Calculated properties

formula & system & functional & remark & result \\
\hline
ferroelectric orthorhombic HfO₂ & vacancy–Al complex (Va_O–Al_Hf), charge +2, spin 1/2, on the O site with 4 Hf at a mean 2.18 Å, about C1 symmetry, nucleus: Hf with 6 O at 2.00 to 2.20 Å, 3.24 Å from the atom with the most spin & DD-PBE0 on HSE06 geometries & the electron may be partly the host's own & net spin on the atom (in its Voronoi cell) -0.004 electrons \\
α-quartz SiO2(10-10) with 7.6 vicinal silanols per nm², after adsorbing 1.5 HCl per nm² & 1.31 nm² surface cell & r2SCAN+rVV10 & - & shift of the vacuum level from the unmodified surface (against the potential deep in the slab) 0.05 eV \\